DFT results

formula & space group & case & theory & result \\
\hline
MgZn4S5 & P3m1 & Al on Zn's site, site 1b at 1/3 2/3 0.7, in the growth that favours it most & r2SCAN with HSE06 band edges & formation energy with Fermi level at valence band top (charge +1) -2.04 eV; formation energy with Fermi level at valence band top (charge 0) 1.36 eV; formation energy with Fermi level at valence band top (charge -1) 5.36 eV \\
strontium dialuminate (SrAl$_4$O$_7$) & C2/c & vacant Al site, Wyckoff site 8f, x = 0.12, y = 0.44, z = 0.77, optimal growth conditions for forming this defect & r2SCAN with HSE06 band edges & formation energy with Fermi level at valence band top (charge +2) 5.05 eV; formation energy with Fermi level at valence band top (charge +1) 5.31 eV; formation energy with Fermi level at valence band top (charge 0) 5.99 eV; formation energy with Fermi level at valence band top (charge -1) 7.37 eV; formation energy with Fermi level at valence band top (charge -2) 9.00 eV; formation energy with Fermi level at valence band top (charge -3) 12.31 eV \\
strontium yttrium gallium oxide (Sr$_6$Y$_2$Ga$_4$O$_{15}$) & C2 & Mg substitutional on Y, at the allowed chemical potentials that minimize its formation energy & r2SCAN with HSE06 band edges & formation energy with Fermi level at valence band top (charge +1) 0.49 eV; formation energy with Fermi level at valence band top (charge -1) 2.52 eV \\
epsilon-indium(II) selenide & - & vacant Se site, most favourable growth environment for this defect, position 2i, (x, y, z) = (2/3, 1/3, 0.16) & r2SCAN+rVV10 with HSE06 band edges & formation energy with Fermi level at valence band top (charge +2) 1.80 eV; formation energy with Fermi level at valence band top (charge +1) 1.63 eV; formation energy with Fermi level at valence band top (charge 0) 1.29 eV; formation energy with Fermi level at valence band top (charge -1) 2.31 eV; formation energy with Fermi level at valence band top (charge -2) 3.70 eV \\